| crystal | case | theory | remark | result |
|---|---|---|---|---|
| a-Si₃N₄ surface model with 4.3 NH₂ sites and 4.3 NH sites per nm² | etch step (*N)2(*NH)SiF + HF(g) + HF(g) → (*N)2SiF2 + *NH2 + HF(g) (HF breaking the Si-N back bond (to *NH), with a second HF as the proton's relay), site: Si, initial bonds: F 1.61 Å, N 1.70 Å, N 1.78 Å, N 1.82 Å, bond broken: 1.70 Å, cell area: 1.16 nm² | transition-state theory on rev-vdW-DF2//r2SCAN+rVV10 | r2SCAN+rVV10 missed its lab check on barriers; a higher saddle may lie on the way; a proton is already shared or passed in the adsorbed state; its edge-sharing tetrahedra may be unusually reactive; one patch of a glass that a learned potential made; one site of one small amorphous model; the path runs on past a lower adduct; the products lie above the transition state; the saddle covers only a later part of the step; the surface is metastable, as it has a lower form | decadic logarithm of the barrier-crossing rate constant in s⁻¹ from the adsorbed state at 25 °C -28.3; decadic logarithm of the barrier-crossing rate constant in s⁻¹ from the adsorbed state at 250 °C -10.4; decadic logarithm of the barrier-crossing rate constant in s⁻¹ from the adsorbed state at 600 °C -0.9 |
| silanol-terminated SiO₂(101) in the α-cristobalite structure, αOH = 4.9 OH/nm² (single silanols only) | reaction O-SiHMe2* + O3 → O-SiHMe(OOOMe)* (oxidant's insertion; following O-H* + SiH2Me2 → O-SiHMe2* + H2; the grafted Si is bonded to one O of the surface), 1.63 nm² supercell | transition-state theory on r2SCAN+rVV10 | not checked against measurements; a lower path may exist; a spin crossing wasn't calculated; one determinant describes ozone poorly; other bonds change too | log k (base 10, s⁻¹) referenced to the adsorbed state, T = 300 °C 4.5; log k (base 10, s⁻¹) referenced to the adsorbed state, T = 400 °C 5.5 |